Formula, Symmetry, Theory, Worst-axis ρ0λ [×10⁻¹⁶ Ω m²]
ZnPtTi₂, I4/mmm, DFT (r2SCAN), 9.91
Hf2SnB, R-3m, DFT (r2SCAN), 61.6
Nb₆O, C2/m, DFT (r2SCAN), 18.6
In₆MgBa, P4/mmm, DFT (r2SCAN), 37.3